According to r2SCAN+rVV10 with HSE06 band edges, a trigonal Pr2O3 (01-11)/Ge (111) stack, lattice match 2 (remark: 4f levels left out) has a valence band offset E_v(Pr2O3) − E_v(Ge) of -3.46 eV and a conduction band offset E_c(Pr2O3) − E_c(Ge) of 1.06 eV.
According to r2SCAN+rVV10 with HSE06 band edges, a ZnSe (110)/Bi2Al4O9 (010) stack has a valence band offset E_v(ZnSe) − E_v(Bi2Al4O9) of 1.59 eV and a conduction band offset E_c(ZnSe) − E_c(Bi2Al4O9) of 0.0724 eV.
According to r2SCAN+rVV10 with HSE06 band edges, a PbI2 (0001)/Si (111) stack has a valence band offset E_v(PbI2) − E_v(Si) of -1.67 eV and a conduction band offset E_c(PbI2) − E_c(Si) of -0.583 eV.
At the r2SCAN+rVV10 with HSE06 band edges level, an AlN (10-10)/Cu2O (111) stack shows a valence band offset E_v(AlN) − E_v(Cu2O) of -1.38 eV and a conduction band offset E_c(AlN) − E_c(Cu2O) of 2.31 eV.